First-principles data

When scheelite-type LuVO4 (space group I41/a) is calculated with r²SCAN, the electron effective mass is 2.25 m₀.

When monoclinic RbTlIn2Cl4 (space group P2/m) is calculated with LDA (remark: doubtful), the electron effective mass is 0.37 m₀.

When tetragonal ZnAl2HfN4 (space group I-42m) is calculated with HSE, the electron effective mass is 0.46 m₀.

When tetragonal K2HgSiSe4 (space group I-42m) is calculated with TPSS, the electron effective mass is 0.32 m₀.